Simulation summary

Task: estimate the vdW-DF-cx result for In substituting for Fe in Rb3FeO3 (space group C2/m) (1 in 4) (remark: doubtful: it includes the strain energy of another functional's geometry).
Answer: energy of substitution 0.28 eV

Task: estimate the rev-vdW-DF2 result for tetragonal BiBa2 (space group I4/mmm, #139).
Answer: electronic density of states near the Fermi level (within about 0.4 eV) 0.640 states/eV per atom

Q: What does DFT-r2SCAN give for the (11-20) face of rhombohedral AcNaPo2 (space group R-3m, #166) (4.8 Å thin film)?
A: The computed band gap is 2.38 eV.

Task: estimate the DFT (LDA) result for the (100) face of orthorhombic Ag3AsSe4 (space group Pmn21, #31) (8.0 Å thin film).
Answer: electron affinity χ 4.13 eV

Task: estimate the TM result for the (11-20) face of rhombohedral RuTi4 (space group R-3m, #166) (4.4 Å thin film).
Answer: electron work function 4.27 eV

Task: estimate the DFT-HSE06 result for ZrPd6Au2 (space group C2/m) (remark: doubtful: it includes the strain energy of another functional's geometry).
Answer: ΔH_f -0.52 eV atom⁻¹

Task: estimate the OFR2 result for Y substituting for Ca in CaMgAl4 (space group F-43m) (1 in 8) (remark: doubtful).
Answer: electronic density of states near the Fermi level (within about 0.4 eV) 0.529 states/eV per atom

Q: What does PBEsol+D3(BJ) give for monoclinic CuClI (space group C2/m, #12)?
A: The electronic density of states near the Fermi level (within about 0.2 eV) is 0.506 states/eV per atom.

Q: What does DFT-r2SCAN give for the (110) face of triclinic GaAg2PdF6 (space group P-1, #2) (6.5 Å thin film)?
A: The computed band gap is 0.00 eV.

Task: estimate the PBEsol+SOC result for Co substituting for Li in LiCaGaN2 (space group P21/c) (25% Co).
Answer: total spin moment per cell 1.997 μ_B, maximum local spin moment 1.728 μ_B and magnitude of the largest atomic orbital magnetic moment 0.156 μ_B

Q: What does EAM (force field) give for the (11-20) face of hexagonal Ni5Pd (space group P-6m2, #187) (3.8 Å thin film)?
A: The specific surface energy is 1.91 J m-2.

Q: What does DFT-r2SCAN give for a neutral S-on-Ge antisite defect in monoclinic CrCuGeS4 (space group C2/m, #12) (28-atom host supercell)?
A: The total spin moment per cell is 0.000 μ_B and the maximum local spin moment is 2.733 μ_B.